Calculated properties

Formula & System & Functional & Remark & Rh 3d5/2 core-level binding energy relative to E$_F$ (calibrated against one experimental peak) [eV] & E$_B$(Rh 3d5/2) − E$_B$(substrate Rh 3d5/2) [eV] & Rh 3d5/2 XPS shift due to initial-state effects, measured from the substrate's own peak [eV] & Rh 3d5/2 final-state shift vs. the substrate line [eV] \\
\hline
pristine Rh(111) & surface Rh atom (bonded to 9 Rh, and to N of the adsorbate; 0.1 Å above the adsorbate-free surface's top heavy atom) beside intact adsorbed HNEt2, coverage 1.01 × 10¹⁴ cm⁻² & r²SCAN ΔSCF on r²SCAN+rVV10 geometries & its lab check passed, but had no case like this & 307.15 & -0.07 & -0.23 & 0.16 \\